{"compound": "Tl2VI5Br", "space_group": "I4mm", "system": "constrained to the Cs2VI5Br lattice", "method": "HSE", "maximum site-projected spin moment [μB]": 1.189}
{"compound": "KVS2O8", "space_group": "C2/m", "method": "rMGGAC", "maximum site-projected spin moment [μB]": 1.874}
{"compound": "RbAmO2F2", "space_group": "R-3m", "system": "(11-20) in-plane biaxial strain of +1.5%", "method": "GGA-PBEsol", "maximum site-projected spin moment [μB]": 3.402, "strain energy per atom [meV atom⁻¹]": 1.692, "avg. in-plane stress (+ = tension) [GPa]": 1.039}
{"compound": "MoTlOCl4", "space_group": "C2", "system": "+3% uniaxial deformation along [001], cell otherwise fixed", "method": "rev-vdW-DF2", "maximum site-projected spin moment [μB]": 0.775, "strain energy per atom [meV atom⁻¹]": 1.917, "uniaxial stress (+ tensile, − compressive) [GPa]": 1.079}
{"compound": "BaLaFeHfO6", "space_group": "I-4", "method": "r²SCAN", "remark": "not the ground state", "maximum site-projected spin moment [μB]": 4.126, "median energy of optical excitations [eV]": 7.917}
{"compound": "C4H12Br4CuN2", "space_group": "C2/c", "system": "external pressure of 6 GPa", "method": "r2SCAN+D3(BJ)", "maximum site-projected spin moment [μB]": 0.479}
{"compound": "GaCoF6 (gallium cobalt fluoride)", "space_group": "R-3", "method": "HSE", "maximum site-projected spin moment [μB]": 3.345}
{"compound": "C16H28CuN2O2", "space_group": "C2/c", "method": "vdW-DF", "maximum site-projected spin moment [μB]": 0.509}
{"compound": "RbMnBiCl6 (rubidium manganese bismuth chloride)", "space_group": "P312", "system": "constrained to the CsMnBiCl6 lattice", "method": "r2SCAN0", "maximum site-projected spin moment [μB]": 4.601}
{"compound": "CsRbCdNiF6", "space_group": "F-43m", "system": "spins alternating (111) planes", "method": "GGA-PBEsol", "maximum site-projected spin moment [μB]": 1.656, "relative energy E_rel (FM-initialized state taken as zero) [meV per Ni atom]": -12.22}
{"compound": "Ag2CoSnS4 (silver cobalt tin sulfide)", "space_group": "I-4", "system": "(001) in-plane biaxial strain of -1%", "method": "AK13", "maximum site-projected spin moment [μB]": 2.412}
{"compound": "EuI3O9", "space_group": "P2_1/c", "method": "HSE", "maximum site-projected spin moment [μB]": 5.963}
{"compound": "ordered MoBr3.5Cl0.5", "space_group": "Cm", "method": "r2SCAN+rVV10", "maximum site-projected spin moment [μB]": 0.795}
{"compound": "VSn2PtS8", "space_group": "P-3m1", "system": "spins alternating (0001) planes", "method": "rev-vdW-DF2", "maximum site-projected spin moment [μB]": 1.181, "relative energy vs. FM start [meV per V atom]": -1.37}
{"compound": "C14H24N2NiO15P4", "space_group": "C2/c", "system": "external pressure of 1 GPa", "method": "r²SCAN", "maximum site-projected spin moment [μB]": 1.682}
{"compound": "H4NiO2F2", "space_group": "C2/m", "method": "HSE12s", "maximum site-projected spin moment [μB]": 1.820, "median energy of optical excitations [eV]": 19.95}
{"compound": "Mg4HfZrFe2Rh8", "space_group": "I4/mmm", "method": "MS-B86bl", "maximum site-projected spin moment [μB]": 3.356}
{"compound": "Cu2MnGeS2Te2", "space_group": "C2", "method": "HSE", "maximum site-projected spin moment [μB]": 4.455}
{"compound": "PbVS3 (lead vanadium sulfide)", "space_group": "Cmc2_1", "system": "collinear AFM, moments changing sign from one (001) plane to the next", "method": "r²SCAN", "maximum site-projected spin moment [μB]": 0.895}
{"compound": "MgMnSe2", "space_group": "P-4m2", "system": "-1% biaxial strain in the (001) plane", "method": "PBEsol+SOC", "maximum site-projected spin moment [μB]": 4.273, "largest absolute orbital contribution to an atom's magnetic moment [μB]": 0.012}
{"compound": "LaMnSbO6", "space_group": "P312", "method": "PBEsol+U", "maximum site-projected spin moment [μB]": 3.036}
{"compound": "alpha-oxygen (O)", "system": "(100) in-plane biaxial strain of -3%", "method": "DFT-LDA", "maximum site-projected spin moment [μB]": 0.805, "strain energy per atom [meV atom⁻¹]": 1.155, "avg. in-plane stress (+ = tension) [GPa]": -0.463}
{"compound": "NdBi2O4Cl", "space_group": "P4/mmm", "method": "r²SCAN", "maximum site-projected spin moment [μB]": 2.676}
{"compound": "Li2US3 (lithium uranium sulfide)", "space_group": "C2/m", "method": "HSE", "maximum site-projected spin moment [μB]": 1.859}